| compound | space group | case | method | remark | defect formation energy [eV] |
|---|---|---|---|---|---|
| potassium copper phosphide K$_3$Cu$_3$P$_2$ | R$\bar{3}$m, #166 | neutral K monovacancy (14-fold site), 32-atom cell, from the pure elements | HSE06 hybrid DFT | doubtful: it includes the strain energy of another functional's geometry | 2.01 |
| ordered ZrS$_{1.5}$Te$_{0.5}$ | C2/m, #12 | neutral S monovacancy (site 1 of 3), 36-atom cell, from the pure elements | rVV10 | - | 3.56 |